crystal	space group	case	theory	remark	result
NaAu	Fd3̄m, No. 227	-	PET-OMat-S (machine-learned potential)	-	ΔHf -0.31 eV/atom
Cd2I3Cl	R-3m	+1.6% biaxial strain in the (0001) plane, other dimensions held	PBE+D3(BJ)	-	wavenumber of the lowest-lying optical phonon at the Brillouin zone centre (negative if imaginary) 34.83 cm⁻¹; average ε∞ 4.648; n_avg (long-wavelength limit, mean over directions) 2.156
Ag₃VO₄	P1̄, No. 2	-	HSE	-	computed VBM–CBM gap 2.06 eV
Ni₄TiSnO₈	F4̄3m, No. 216	-	mBJ	not the ground state	magnetization M 0.57 μB per atom
In₃AlB₂P₆	Cm, No. 8	-	PET-MAD-S 1.6 (machine-learned potential)	-	mean atomic volume 19.6 Å³ per atom
TaWTe₄	P6̄m2, No. 187	-	rev-vdW-DF2	-	ΔHf -0.17 eV/atom
InBNP	P3m1, No. 156	under an applied pressure of 4 GPa	PBE0	-	computed Eg (direct) 1.470 eV
rhombohedral AgBiSe₂	-	+2.4% [112̄0] uniaxial strain	GGA-PBEsol	-	energy difference ΔE with respect to the unstrained lattice 2.534 meV per atom; stress along the uniaxial loading direction (positive for tension) 1.416 GPa